First-principles data

compound & system & theory & remark & result \\
\hline
the reaction Ru(CH2CHCH2)2(cod)* → Ru(CH2CHCH2)(cod)* + CH2CHCH2* on Ru(0001) precovered with 7.5 CO per nm² & 1.59 nm² cell, cod: 1,5-cyclooctadiene & harmonic transition-state theory on r2SCAN+rVV10//rev-vdW-DF2 & the same calculation in rev-vdW-DF2 missed its lab check on clean surfaces' barriers; the barrier may be too high, as the path starts above the reactants' lowest state; the saddle has no imaginary mode on a rigid slab; a lower path may have been missed; any barrier to entering the layer is left out; the saddle is mainly another motion than the bond's breaking; may be too fast, as any rise to the separated fragments isn't counted & log10(reaction probability per collision from the gas) at 300 °C, site blocking by the layer ignored 0.0 \\
formation of CH3O* and H* from CH3OH* on the Ir(211) slab with EtCp preadsorbed at a surface density of 1.6 nm⁻² & 1.82 nm² of surface per periodic cell & harmonic transition-state theory on rev-vdW-DF2 & this method missed its lab check on clean surfaces' barriers; any barrier to entering the layer is left out & log10(reaction probability per collision from the gas) at 300 °C, site blocking by the layer ignored -0.1 \\
the reaction Sc(Me-amd)3* → Sc(CH3NC(CH3)NCH2)(Me-amd)2* + H* on Al/Sc-terminated Al3Sc(111) precovered with 3.4 C2H5 per nm² & 2.03 nm² cell, Me-amd: N,N'-dimethylacetamidinate & harmonic transition-state theory on RPBE//rev-vdW-DF2 & may be too fast, as any rise to the separated fragments isn't counted & log10(reaction probability per collision from the gas) at 300 °C, site blocking by the layer ignored -43.0 \\
Co(CO)3(NO)* → Co(CO)3* + NO* on CoSi2(111) with Si termination and a N(CH3)2 precoverage of 2.7 per nm² & 1.12 nm² of surface per periodic cell & harmonic transition-state theory on optB88-vdW//rev-vdW-DF2 & the same calculation in rev-vdW-DF2 missed its lab check on clean surfaces' barriers; any barrier to entering the layer is left out; DFT didn't follow the whole path; may be too fast, as any rise to the separated fragments isn't counted & log10(reaction probability per collision from the gas) at 300 °C, site blocking by the layer ignored -0.4 \\
splitting of chemisorbed HCl into chlorine and hydrogen adatoms on Mo(321) pre-covered by chlorine at 7.2 atoms/nm² & 1.11 nm² of surface per periodic cell & harmonic transition-state theory on RPBE//rev-vdW-DF2 & the saddle has no imaginary mode on a rigid slab; any barrier to entering the layer is left out; the saddle is mainly another motion than the bond's breaking & log10(reaction probability per collision from the gas) at 300 °C, site blocking by the layer ignored -4.3 \\
reaction AlI3* → AlI2* + I* on Al-terminated γ-TiAl(110) precovered with 3.7 CH3CH(CH3)O per nm² & 1.37 nm² of surface per periodic cell & harmonic transition-state theory on r2SCAN+rVV10//rev-vdW-DF2 & the same calculation in rev-vdW-DF2 missed its lab check on clean surfaces' barriers; the saddle has no imaginary mode on a rigid slab; the layer rearranges into a higher form than its reference, and a lower one may exist; the search may have missed a lower arrangement of the layer; the barrier may be too low, as DFT didn't follow the whole path; any barrier to entering the layer is left out; an earlier saddle may be higher; the slab's lower magnetic state isn't used; may be too fast, as any rise to the separated fragments isn't counted & log10(reaction probability per collision from the gas) at 300 °C, site blocking by the layer ignored -0.1 \\
surface reaction CH3OH_ads → CH3O_ads + H_ads on Rh(211) with 2.8 × 10¹⁴ cm⁻² of preadsorbed CH2CHCH2 & 1.07 nm² of surface per periodic cell & harmonic transition-state theory on r2SCAN+rVV10//rev-vdW-DF2 & the same calculation in rev-vdW-DF2 missed its lab check on clean surfaces' barriers; any barrier to entering the layer is left out; the slab's lower magnetic state isn't used & log10(reaction probability per collision from the gas) at 300 °C, site blocking by the layer ignored -2.2 \\
reaction Ru(Me-amd)2(CO)2* → Ru(CH3NC(CH3)NCH2)(Me-amd)(CO)2* + H* on Al-terminated RuAl(100) precovered with 2.5 CH3 per nm² & 1.61 nm² cell, Me-amd: N,N'-dimethylacetamidinate & harmonic transition-state theory on RPBE//rev-vdW-DF2 & the barrier may be far too high, as the path may not begin at the reactant's lowest pose; any barrier to entering the layer is left out; may be too fast, as any rise to the separated fragments isn't counted & log10(reaction probability per collision from the gas) at 300 °C, site blocking by the layer ignored -22.1 \\
splitting of surface-bound WOCl4 into adsorbed WCl4 and one oxygen adatom on the silicon-terminated (112) face of tetragonal WSi2 precovered with 5.6 iodine atoms per square nanometer & 1.24 nm² of surface per periodic cell & harmonic transition-state theory on r2SCAN+rVV10//rev-vdW-DF2 & the same calculation in rev-vdW-DF2 missed its lab check on clean surfaces' barriers; the layer has a lower arrangement that the search missed; the barrier may be too high, as the path starts above the reactants' lowest state; the surface itself rearranges; the layer rearranges into a higher form than its reference, and a lower one may exist; may include a further rebuilding of the surface; may be too fast, as any rise to the separated fragments isn't counted & log10(reaction probability per collision from the gas) at 300 °C, site blocking by the layer ignored -8.9 \\
SiH3N(CH3)2* dissociating to SiH2N(CH3)2* + H* on Ni/Si-terminated NiSi(111) at 0.6 iPr-dad/nm² & 1.54 nm² cell, iPr-dad: 1,4-diisopropyl-1,4-diazabutadiene & harmonic transition-state theory on RPBE//rev-vdW-DF2 & may be too fast, as any rise to the separated fragments isn't counted & log10(reaction probability per collision from the gas) at 300 °C, site blocking by the layer ignored -7.0 \\
surface Co(CO)4 splitting into Co(CO)3 and CO, all adsorbed, on Co/Si-terminated CoSi(100) precovered with 2.6 N(CH3)2 per nm² & 1.17 nm² of surface per periodic cell & harmonic transition-state theory on r2SCAN+rVV10//rev-vdW-DF2 & the same calculation in rev-vdW-DF2 missed its lab check on clean surfaces' barriers; the barrier may be too high, as the path starts above the reactants' lowest state; the saddle is mainly another motion than the bond's breaking; the slab's lower magnetic state isn't used; may be too fast, as any rise to the separated fragments isn't counted & log10(reaction probability per collision from the gas) at 300 °C, site blocking by the layer ignored 0.0 \\
the reaction Ni(CH2CHCH2)2* → Ni(CH2CHCH2)* + CH2CHCH2* on Al/Ni-terminated NiAl(110) precovered with 22.4 Ni per nm² & 0.94 nm² cell & harmonic transition-state theory on rev-vdW-DF2 & this method missed its lab check on clean surfaces' barriers; the barrier may be too high, as the path starts above the reactants' lowest state; the saddle has no imaginary mode on a rigid slab; the surface itself rearranges; the layer rearranges into a higher form than its reference, and a lower one may exist; the saddle is mainly another motion than the bond's breaking; may be too fast, as any rise to the separated fragments isn't counted & log10 of the reaction probability per gas-surface collision at 300 °C 0.0 \\